formula  space group  system  method  remark  result
In2Ga3AsSb4  R3m  (11-20) surface, 6.6 Å film  HSE06  -  computed Eg (direct) 0.973 eV
Al₄ZnNi  Fddd  Sn-for-Al substitution, 1 in 16  TM  doubtful: it includes the strain energy of another functional's geometry  energy of substitution 0.11 eV
PbSn3Se4  Cmmm  neutral O interstitial, 32-atom cell, from the pure elements  SevenNet-l3i5 (machine-learned potential)  -  formation energy -1.18 eV
VSrO₃  P2₁/m  (010) surface, 7.9 Å film  HSE06  -  electron affinity (EA) 1.60 eV
Zn₄Sc₂YMg  R-3m  La-for-Y substitution, 14.3% La  HSE06  -  density of states within about 0.4 eV of the Fermi energy 0.508 states/eV per atom
NbVO₄  C2/m  -  PBEsol  -  frequency of the lowest Γ-point optical mode (negative values denote imaginary frequencies) 91.94 cm^-1
HBiSe₂O₆  -  neutral Se vacancy (site 1 of 2) in a sheet, 30-atom cell  r²SCAN  doubtful  valence band maximum below the vacuum level 6.01 eV
Rh2Pd  I4/mmm  (100) surface, 6.7 Å film  HSE06  -  computed bandgap 0.00 eV
SrLa2Cu6  P6/mmm  (10-10) surface, 19.1 Å film  PBEsol  -  E_vac − EF 3.41 eV
Ga₅U₃  Cmmm  Ge-for-Ga substitution (site 2 of 3), 20% Ge  HSE06  -  density of states within about 0.4 eV of the Fermi energy 0.726 states/eV per atom
IrYSi₃  I4mm  (100) surface, 8.3 Å film  LDA  -  density of states within about 0.2 eV of the Fermi energy 0.413 states/eV per atom
CaIrO3-type MgGeO₃  -  Sn-for-Mg substitution, 1 in 6  PET-MAD-S 1.6 (machine-learned potential)  -  energy of substitution 5.90 eV